First-principles data

| formula | space group | theory | result |
|---|---|---|---|
| Br6 H4 Mg3 Si4 | P-3m1 | hybrid DFT (HSE06) | computed minimum direct energy gap 3.17 eV; computed SOC-corrected band gap 2.88 eV |
| Al2 Mg1 Se4 | R-3m | HSE06+D3 | computed minimum direct energy gap 2.21 eV; theoretical density 4.09 g/cm³ |
| LiAlSi2As4 | Pna21 | DFT (r2SCAN) | computed minimum direct energy gap 1.22 eV |
| K1 N3 Zr2 | I4/mmm | r2SCANh | computed minimum direct energy gap 2.20 eV; computed SOC-corrected band gap 2.16 eV; theoretical density 4.65 g/cm³; energy relative to competing phases -116 meV per atom |